At the r2SCAN level, an O atom (bonded to 2 In and 1 Zn; 3.90 Å from the defect) at interstitial H (charge -1; as a hydroxyl; nearest metals Zn at 2.6 Å, In at 2.6 Å, In at 2.7 Å, Ga at 3.0 Å and In at 3.4 Å) in amorphous InGaZnO4 generated with a cooling rate of 270 K/ps (remark: not checked against measurements; a learned potential made the glass; metals trap two of the electrons, and in HSE06 such forms are almost never as stable as charge +1; without the cell's charged background, about 0.2 eV higher per unit of positive charge; with the core hole its sign may differ) shows an initial-state O 1s core-level shift (CLS) from the mean O binding energy in the defect-free film of -0.58 eV and an initial-state O 1s core-level shift (CLS) from the same atom's binding energy in the pristine structure of -0.37 eV.